Computed values

At the r²SCAN level, Sr2TeF2 [I4/mmm, no. 139] shows an average phonon frequency of the Sr atoms of 126 cm⁻¹, an average phonon frequency of the Te atoms of 84 cm⁻¹ and an average phonon frequency of the F atoms of 249 cm⁻¹. At the r2SCAN+U level, InCr(BO3)2 [R-3, no. 148] shows an average phonon frequency of the In atoms of 170 cm⁻¹, an average phonon frequency of the Cr atoms of 322 cm⁻¹, an average phonon frequency of the B atoms of 901 cm⁻¹ and an average phonon frequency of the O atoms of 536 cm⁻¹. According to r²SCAN, Fe6Ge5 [C2/m, no. 12] has an average phonon frequency of the Fe atoms of 194 cm⁻¹ and an average phonon frequency of the Ge atoms of 167 cm⁻¹. At the r2SCAN+rVV10 level, Zr2SeS3 [Pmn21, no. 31] shows an average phonon frequency of the Zr atoms of 153 cm⁻¹, an average phonon frequency of the Se atoms of 150 cm⁻¹ and an average phonon frequency of the S atoms of 249 cm⁻¹. At the r²SCAN level, PrHo3S6 [P21/m, no. 11] shows an average phonon frequency of the Pr atoms of 112 cm⁻¹, an average phonon frequency of the Ho atoms of 106 cm⁻¹ and an average phonon frequency of the S atoms of 236 cm⁻¹. At the r²SCAN level, LiCaSb [Pnma, no. 62] shows an average phonon frequency of the Li atoms of 313 cm⁻¹, an average phonon frequency of the Ca atoms of 152 cm⁻¹ and an average phonon frequency of the Sb atoms of 99 cm⁻¹. At the r²SCAN level, Sr3AlHO4 [I4/mcm, no. 140] shows an average phonon frequency of the Sr atoms of 139 cm⁻¹, an average phonon frequency of the Al atoms of 486 cm⁻¹, an average phonon frequency of the O atoms of 378 cm⁻¹ and an average phonon frequency of the H atoms of 893 cm⁻¹. According to r²SCAN, Ho6Zn23 [Fm-3m, no. 225] has an average phonon frequency of the Ho atoms of 99 cm⁻¹ and an average phonon frequency of the Zn atoms of 140 cm⁻¹. At the r2SCAN+rVV10 level, Zn(O2)F2 [P2/c, no. 13] shows an average phonon frequency of the Zn atoms of 183 cm⁻¹, an average phonon frequency of the O atoms of 340 cm⁻¹ and an average phonon frequency of the F atoms of 304 cm⁻¹. According to r2SCAN+rVV10, Dy2CdTe4 [Fd-3m, no. 227] has an average phonon frequency of the Dy atoms of 93 cm⁻¹, an average phonon frequency of the Cd atoms of 93 cm⁻¹ and an average phonon frequency of the Te atoms of 101 cm⁻¹. At the r²SCAN level, orthorhombic magnesium metasilicate perovskite shows an average phonon frequency of the Mg atoms of 319 cm⁻¹, an average phonon frequency of the Si atoms of 497 cm⁻¹ and an average phonon frequency of the O atoms of 538 cm⁻¹. According to r²SCAN, Na2ZrSe3 [C2/m, no. 12] has an average phonon frequency of the Na atoms of 150 cm⁻¹, an average phonon frequency of the Zr atoms of 139 cm⁻¹ and an average phonon frequency of the Se atoms of 134 cm⁻¹.